First-principles data

At the HISS level, the In<sub>3</sub>As<sub>2</sub>Sb (110) surface (Cmc2<sub>1</sub>, #36) (4.3 Å slab) (remark: doubtful: it includes the strain energy of another functional's geometry) shows a surface energy σ of 0.41 J m-2.
According to TM, the (100) surface of Ti3Pt3Ge2Si (Imm2) (4.2 Å film) (remark: doubtful: it includes the strain energy of another functional's geometry) has a surface energy σ of 2.18 J m-2.
At the MACE-MPA-0 (machine-learned potential) level, the Hf<sub>2</sub>Ir (001) surface (I4/mmm, #139) (5.2 Å slab) shows a surface energy σ of 1.82 J m-2.
At the PBEsol level, the Ti<sub>2</sub>RhC (11-20) surface (R-3m, #166) (8.9 Å slab) shows a surface energy σ of 2.61 J m-2.
At the LDA level, the V<sub>3</sub>B<sub>2</sub> (100) surface (P4/mbm, #127) (5.7 Å slab) (remark: doubtful: it includes the strain energy of another functional's geometry) shows a surface energy σ of 4.48 J m-2.
According to HSE06, the LaRuSbO<sub>6</sub> (11-20) surface (P312, #149) (10.5 Å slab) (remark: doubtful: the cells may be in different spin or electronic states, so their differences needn't come from the stated change) has a surface energy σ of 1.33 J m-2.
At the HSE06 level, the (100) surface of RbLi2F3 (I4/mmm) (5.8 Å film) shows a surface energy σ of 0.39 J m-2.
According to r2SCAN+D4, the Bi<sub>2</sub>O<sub>2</sub>Se (100) surface (C2/c, #15) (8.3 Å slab) has a surface energy σ of 0.32 J m-2.
According to PBEsol, the ordered ScAs<sub>0.5</sub>Sb<sub>0.5</sub> (11-20) surface (R-3m, #166) (3.9 Å slab) has a surface energy σ of 1.10 J m-2.
According to r2SCAN, the MnFe<sub>3</sub>Ni (11-20) surface (R3m, #160) (7.3 Å slab) (remark: doubtful: it includes the strain energy of another functional's geometry) has a surface energy σ of 1.64 J m-2.
At the BEEF-vdW level, the Sc<sub>3</sub>RhPd<sub>2</sub>Ga<sub>3</sub> (10-10) surface (P-62m, #189) (6.3 Å slab) (remark: doubtful: it includes the strain energy of another functional's geometry) shows a surface energy σ of 1.54 J m-2.
According to N12, the RbGaSbH (11-20) surface (P3m1, #156) (10.9 Å slab) (remark: doubtful: it includes the strain energy of another functional's geometry) has a surface energy σ of 0.30 J m-2.
At the optB88-vdW level, the (111) surface of cesium hexabromotungstate(IV) (Fm3̄m, No. 225) (film 18.3 angstroms in thickness) (remark: doubtful: it includes the strain energy of another functional's geometry) shows a surface energy σ of 0.20 J m-2.
According to PBEsol, the TaCoNiAl (110) surface (F-43m, #216) (8.3 Å slab) has a surface energy σ of 2.22 J m-2.
According to r2SCAN, the Y<sub>2</sub>AuZn (110) surface (Fm-3m, #225) (5.0 Å slab) has a surface energy σ of 1.10 J m-2.
At the HISS+SOC level, the (001) surface of In2HfO5 (Cmcm) (10.7 Å film) (remark: doubtful: it includes the strain energy of another functional's geometry) shows a surface energy σ of 1.18 J m-2.
At the BEEF-vdW level, the ordered Ga<sub>0.5</sub>Al<sub>0.5</sub>BP<sub>2</sub> (010) surface (Cm, #8) (8.7 Å slab) (remark: doubtful: it includes the strain energy of another functional's geometry) shows a surface energy σ of 0.91 J m-2.
At the PBEsol level, the BaTeI (010) surface (Immm, #71) (16.2 Å slab) shows a surface energy σ of 0.14 J m-2.
According to PBEsol, the TbB<sub>6</sub> (111) surface (Pm-3m, #221) (9.4 Å slab) has a surface energy σ of 1.70 J m-2.
At the PBEsol+SOC level, the Mn<sub>2</sub>Co<sub>4</sub>Ga<sub>2</sub>C (101) surface (I4/mmm, #139) (4.2 Å slab) shows a surface energy σ of 2.20 J m-2.
According to r2SCAN+rVV10, the VMnAl<sub>2</sub> (110) surface (F-43m, #216) (16.6 Å slab) (remark: doubtful) has a surface energy σ of 1.20 J m-2.
At the r2SCAN level, the ordered Mg<sub>0.2</sub>Zn<sub>0.8</sub>S<sub>0.8</sub>Te<sub>0.2</sub> (11-20) surface (R3m, #160) (7.9 Å slab) shows a surface energy σ of 0.38 J m-2.
According to PBEsol, the (101) surface of Fe5Al4Si (P4/mmm) (8.3 Å film) (remark: doubtful) has a surface energy σ of 2.64 J m-2.
At the r2SCAN+rVV10 level, the RbNiBr<sub>3</sub> (11-20) surface (P6<sub>3</sub>/mmc, #194) (14.5 Å slab) (remark: not the ground state; doubtful: it includes the strain energy of another functional's geometry) shows a surface energy σ of 0.23 J m-2.
At the r2SCAN level, the Hf<sub>4</sub>GaGeC<sub>2</sub> (11-20) surface (P-6m2, #187) (4.9 Å slab) shows a surface energy σ of 2.35 J m-2.
According to HSE06, the In<sub>2</sub>GaAs<sub>2</sub>Sb (10-10) surface (P-3m1, #164) (3.4 Å slab) (remark: doubtful: it includes the strain energy of another functional's geometry) has a surface energy σ of 0.65 J m-2.
According to MS-B86bl, the ordered InAs<sub>0.5</sub>Sb<sub>0.5</sub> (110) surface (I-42d, #122) (6.7 Å slab) (remark: doubtful: it includes the strain energy of another functional's geometry) has a surface energy σ of 0.41 J m-2.
According to HSE06, the CaMg<sub>5</sub>Cu<sub>2</sub> (010) surface (Immm, #71) (4.1 Å slab) (remark: doubtful: it includes the strain energy of another functional's geometry) has a surface energy σ of 0.78 J m-2.
At the HSE06 level, the Ti<sub>5</sub>Ru<sub>4</sub>Rh (110) surface (P4/mmm, #123) (4.3 Å slab) (remark: doubtful: it includes the strain energy of another functional's geometry) shows a surface energy σ of 2.55 J m-2.
According to r2SCAN+rVV10, the (11-20) surface of PdNiAuIn2 (P3m1) (4.3 Å film) has a surface energy σ of 1.24 J m-2.
At the r2SCAN level, the HgSn<sub>3</sub>SbP (010) surface (P2<sub>1</sub>/m, #11) (4.0 Å slab) (remark: doubtful: it includes the strain energy of another functional's geometry) shows a surface energy σ of 0.33 J m-2.
At the PBEsol level, the Zr<sub>2</sub>CoNi (010) surface (P2<sub>1</sub>/m, #11) (8.0 Å slab) shows a surface energy σ of 2.13 J m-2.